## InGaZnO4 with an amorphous structure, reaction In-O + H2O → In-OH + H-O of one molecule with one In-O bond, at one 2.09 Å bond picked as typical, with the attacked In bonded to 5 O, and the leaving O to 1 Ga, 1 Zn and 1 In at angles of 102° and 137° to the bond
r2SCAN+rVV10 results
remark: a learned potential made the glass; other bonds change too; rough, as the saddle's unstable mode wasn't resolved; the attacked bond doesn't fully break
ZPE of the transition state minus that of the free gas and the empty glass: 0.10 eV

## silicon-I, Al–N complex (Al_{Si}–N_{Si}), charge 0, C3v symmetry, atom: the defect's N, with 3 Si and 1 Al as neighbours
PBEsol at r2SCAN's lattice results
Einstein frequency along the stiffest axis (all other atoms fixed, 64-site supercell, single k-point): 447 cm-1